{"compound": "LaMgB5O10 (lanthanum magnesium pentaborate)", "space_group": "P21/c, #14", "method": "HSE06 hybrid DFT", "computed smallest valence-to-conduction band separation at the same k-point [eV]": 7.81, "computed band gap including spin-orbit coupling [eV]": 7.81}
{"compound": "Fe2TiO5 (ferric titanate)", "space_group": "Cmcm, #63", "method": "Boltzmann equation in r²SCAN+U", "proportion of κ_lat due to intermode phonon tunnelling at 300 K (Boltzmann transport, r²SCAN+U) [%]": 7.62, "mean fractional phonon linewidth ⟨Γ/ω⟩ at T = 300 K from r²SCAN+U [%]": 3.1}